| Formula | Symmetry | Method | Total magnetic moment per atom [μB per atom] |
|---|---|---|---|
| CuP | F-43m | DFT (r2SCAN) | 0.0 |